crystal; system; theory; remark; O K-edge absorption onset shift relative to the same atom without the defect [eV]; ΔE_centroid (O K-edge XAS, relative to the same atom without the defect) [eV]
amorphous InGaZnO4; "O atom (of a hydroxyl; neighbours Ga at 1.96 Å (which has 5 O), Zn at 2.12 Å (4 O), In at 2.40 Å (5 O); H at 0.996 Å; 1.0 Å from the defect) at interstitial H (charge +1; as a hydroxyl; nearest metals Ga at 2.5 Å, Zn at 2.6 Å, Zn at 2.7 Å, In at 2.7 Å and Zn at 3.1 Å)"; LAK with a full core hole on r2SCAN geometries; "such values missed their lab check; a learned potential made the glass"; 2.25; 0.77